First-principles data

1. HfZr2N3 in P-3m1, -1% biaxial strain in the (0001) plane: SevenNet-l3i5 (machine-learned potential) elastic strain energy 3.105 meV per atom, average of the two in-plane principal stresses (tension taken as positive) -4.158 GPa
2. HfTiS$_{4}$ in P$\bar{3}$m1, No. 164: PBE+D3(BJ) mean atomic volume 19.9 Å³/atom
3. Sn$_{2}$Pb$_{3}$Ge$_{5}$ in I$\bar{4}$m2, No. 119: PBE formation energy from the elements 0.16 eV atom⁻¹
4. SnSiO$_{4}$ in C222$_{1}$, No. 20: PBE low-frequency dielectric constant 5.3
5. MnB2ZrO6 in R-3: PBE mean atomic volume 10.6 Å³/atom
6. CrO in P42/mmc: CHGNet 0.3.0 (machine-learned potential) mean atomic volume 12.7 Å³/atom
7. Ti6AlSiC4 in P-6m2, at 8 GPa: PBE volumetric strain -4.213 %
8. LiVO$_{2}$ in R$\bar{3}$m, No. 166, -1% [0001] uniaxial strain: PBEsol a-axis lattice constant 2.770 Å, unit-cell edge length c 14.74 Å, density ρ 4.573 g/cm3, nearest-neighbor distance averaged over all atoms 2.004 Å, shortest V–neighbor distance in the first coordination shell 1.992 Å, longest V–X distance (X = first-shell neighbor) 1.992 Å [experimental value: unstrained LiVO2 (R-3m): density = 4.4 g/cm³; unstrained LiVO2 (α-NaFeO2 type, R-3m): a = 2.84, c = 14.7 Å]